Computed values

Formula & Symmetry & Case & Theory & Result \\
\hline
TlV$_2$CrF$_{11}$ & C2/m & - & PBE+U & energy of formation -2.85 eV per atom \\
Hf$_3$Zr$_3$Al$_2$N$_2$ & Amm2 & biaxial ε$_∥$ = +2.4%, (100) plane & PBEsol & density of states within about 0.2 eV of the Fermi level 0.529 states/eV per atom; energy relative to the unstrained cell 16.01 meV/atom; mean in-plane stress, positive in tension 6.302 GPa \\